DFT results

Q: What does one-shot HSE06 on r2SCAN+rVV10 orbitals and geometries give for an unsupported (1̄01) nanosheet comprising 16 cationic layers of m-ZrO₂ (P21/c) (clean surface) (remark: this method missed its lab check; the k-mesh can miss a band edge)?
A: The ionisation potential from the bulk valence band maximum averaged over the two faces is 7.29 eV.

Q: What does r2SCAN+rVV10 give for a free-standing (100) film of 8 cation layers cut from polar orthorhombic (Pca21) HfO2 (polar axis c, with 2 H2O taken up on each face per 25 Å² cell) (remark: the same calculation in HSE06 missed its lab check; sensitive to the arrangement of H; the k-mesh can miss a band edge)?
A: The ionisation potential from the bulk valence band maximum averaged over the two faces is 6.25 eV.

Q: What does one-shot HSE06 on r2SCAN+rVV10 orbitals and geometries give for a free-standing (112) film of 6 cation layers cut from anatase (I41/amd) TiO2 (in-plane lattice relaxed, with areas as cut, bare) (remark: not checked against measurements; the k-mesh can miss a band edge)?
A: The ionization energy averaged over both surfaces is 8.88 eV.

Q: What does one-shot HSE06 on r2SCAN+rVV10 orbitals and geometries give for a freestanding (111)-oriented Hf₀.₅Zr₀.₅O₂ thin film 2 cation layers thick, cut from the ferroelectric orthorhombic Pca2_1 phase (polarized along c, alternating planes of hafnium and zirconium, F⁻ attached to the positive face and fluorine substituted for oxygen on the negative face, 1 of each per 45 Å²) (remark: this method missed its lab check; the k-mesh can miss a band edge)?
A: The ionisation energy from the bulk band edge (polarisation's positive face) is 8.55 eV and the E_vac − E_VBM(bulk) at the negative polar surface is 8.01 eV.

Task: estimate the r2SCAN+rVV10 result for a free-standing (100) film of 6 cation layers cut from θ (C2/m) Al2O3 (indexed on a 11.8 × 2.9 × 5.6 Å cell, 2×1 cell, with 5 H2O taken up on each face per 33 Å² cell) (remark: not checked against measurements; some molecules are loosely bound and turn easily; sensitive to the arrangement of H; the k-mesh can miss a band edge).
Answer: depth of the valence band maximum below the higher of the two surface vacuum levels 4.82 eV, E_vac − E_VBM at the surface with the lower E_vac 4.79 eV, electron affinity of the surface with the higher vacuum level 0.67 eV, electron affinity (E_vac − E_C), lower-E_vac surface 0.64 eV and calculated bandgap (counting any surface states) 4.15 eV